First-principles data

r²SCAN predicts that K2Cd3SnP4 (010) [Cm, monoclinic] (d_slab = 6.4 Å) has a workfunction of 4.21 eV.
GGA-PBEsol predicts that a film with its surfaces parallel to the (110) planes of LaSb (approximately 15 Å thick, with Gd on the outermost La sites) has a workfunction of 3.81 eV.
r²SCAN gives Zn3Al (110) [P4/mmm, tetragonal] (d_slab = 5.9 Å) a workfunction of 4.46 eV.
rev-vdW-DF2 predicts that Zr2TiAl3 (10-10) [P63/mmc, hexagonal] (d_slab = 14.0 Å) has a workfunction of 4.03 eV.
rev-vdW-DF2 predicts that Ta2WGe6 (001) [C222, orthorhombic] (d_slab = 6.7 Å) has a workfunction of 4.39 eV.
GGA-PBEsol predicts that the neutral point defect Ge(Te) (next to 3 Sb) in a sheet of GeSb2Te4 (28-atom supercell) (remark: doubtful) has a workfunction of 5.06 eV.
WC predicts that ScIn2AlN4 (11-20) [R3m, rhombohedral] (d_slab = 7.9 Å) has a workfunction of 4.17 eV.
GGA-PBEsol gives the (11-20) surface of CrTi2MoN4 [P3m1] (7.0 Å film) a workfunction of 3.78 eV.